[HSE] CaGa3Al (#107): theoretical band gap = 0.00 eV
[r²SCAN] GaAlSTeSe (#1): bulk modulus = 31 GPa
[r²SCAN] TiAgCuAl9 (#99), Cd substituting for Al (next to 8 Al, 2 Cu and 2 Ti), on 1 of 36 sublattice sites: lattice constant a = 3.928 Å, lattice constant c = 12.23 Å, mean distance from the doped site to its 12 nearest neighbours = 2.852 Å, change in volume per atom = 0.727 %
[SCAN+rVV10] Ba2MgSi2O7 (#113), Sn substituting for Si, on 1 of 8 sublattice sites: theoretical widest gap near the Fermi level = 4.221 eV, theoretical gap between filled and empty levels = 4.221 eV; vs experiment: Ba2MgSi2O7 (phase not stated): band gap 7.44 eV (approximate, host of Eu-doped phosphor, photoluminescence excitation)
[r²SCAN] PbZnSeTe (#10): volume = 26.4 Å³/atom
[HSE12s] Ni3Fe(110) (#123), 3.5 Å slab: net magnetic moment = 1.51 μB/atom
[GGA-PBEsol] TbScGe (I4/mmm), (100) surface, 8.4 Å film: mean distance to the nearest neighbour = 2.853 Å, distance between the film's outermost nuclei = 6.954 Å, shortest distance between two atoms = 2.718 Å
[PET-OMat-S+D3(BJ) (machine-learned potential)] FeSi-type RuSi, Lu substituting for Ru, on 1 of 16 sublattice sites: substitution energy = 0.74 eV
[MACE-MPA-0 (machine-learned potential)] SrPbSn2O6 (#121) (remark: doubtful: the cell and its end members may not have kept one structure): energy of mixing from SrSnO3 and PbSnO3 in the I4/mcm structure = -5.090 meV/atom
[HSE] chalcopyrite MgSiP2, Re substituting for Mg, 6.25% Re doping (remark: doubtful): theoretical widest gap near the Fermi level = 0.624 eV, theoretical gap between filled and empty levels = 0.624 eV; vs experiment: undoped MgSiP2 (chalcopyrite, I-42d): band gap 2.03 eV
[r²SCAN+rVV10] Hf2TiV2S10 (#164), neutral antisite Ti on the vanadium sublattice, 45-atom host supercell: mean outward shift of the defect site's first shell of neighbours = 0.032 Å, largest shift of a host atom = 0.123 Å
[r²SCAN] Ca2Mg5Y (#139): volume = 27.9 Å³/atom
[GGA-PBEsol] Y2Sc2In3N7 (#160), neutral antisite Sc on the Y sublattice (site 1 of 2), 42-atom simulation cell, with respect to the elemental phases (remark: doubtful: it relaxed to a cell whose proportions differ from the given one's by over 8%): formation energy = -0.35 eV
[r²SCAN] Nb3W3Mo2(010) (#71), 9.0 Å slab: mean distance to the nearest neighbour = 2.697 Å, distance between the film's outermost nuclei = 6.965 Å, shortest distance between two atoms = 2.650 Å
[r²SCAN] Cs2MgCl4(100) (#139), 10.1 Å slab: surface energy = 0.21 J/m2
[HSE] KNaMoO2F4(100) (#129), 6.0 Å slab: theoretical smallest direct gap = 4.232 eV
[r²SCAN+SOC] W2Mo3S9Se, neutral S vacancy defect (site 6 of 9) in a sheet, 30-atom simulation cell, with respect to the elemental phases (remark: doubtful: it includes the strain energy of another functional's geometry): formation energy = 2.95 eV
[GGA-PBEsol] AgIn3Sb2Te2 (P-4m2), neutral Sb-on-Ag antisite, 32-atom cell, from the pure elements: formation energy = 1.77 eV
[N12] PtGaSi (#216), Sb substituting for Si, on 1 of 8 sublattice sites: density of states within about 0.4 eV of the Fermi level = 0.288 states/eV per atom
[PBEsol+DMFT] MnNi14Sn (#123), neutral Ni vacancy defect (site 2 of 5), 32-atom host supercell: largest lasting moment of a d shell in the paramagnet = 3.565 μB, largest instantaneous moment of a d shell = 3.720 μB
[r²SCAN+D3(BJ)] Sb2Se2Te (#160), P substituting for Se (6-fold site), on 1 of 14 sublattice sites: substitution energy = 1.26 eV
[DFT-LDA] Pd2In3 (P-3m1), Tl substituting for In (11-fold site), 1 in 27: density of states within about 0.4 eV of the Fermi level = 0.283 states/eV per atom
[GGA-PBEsol] Ca3Zn2Si4 (#12): lowest optical phonon at the zone centre (negative if imaginary) = 73.15 cm⁻¹
[r²SCAN-L] Ba2SrCaSe2S2 (#10) (remark: doubtful: it includes the strain energy of another functional's geometry): formation energy = -2.28 eV/atom